* ε1-Cu3Ge [Pmmn]: DFT-r2SCAN colour CIELAB (L*) 78, colour CIELAB (a*) -1, colour CIELAB (b*) -6, colour CIELAB (C*) 6